First-principles data

perovskite polymorph of KNbO3, film orientation: (110), biaxial strain: +2%, space group: Cm, No. 8 / DFT (LDA) (remark: not checked against measurements; functionals give different space groups; one mode may be slightly unstable) / deformation energy vs. the unstressed lattice 41.2 meV per formula unit / mean in-plane stress (positive for tension) 5.2 GPa
perovskite polymorph of PbTiO3, (110) epilayer with +2% biaxial strain, sp. gr. P1 / DFT (LDA) (remark: not checked against measurements; one mode may be slightly unstable) / deformation energy vs. the unstressed lattice 59.7 meV per formula unit / mean in-plane stress (positive for tension) 5.3 GPa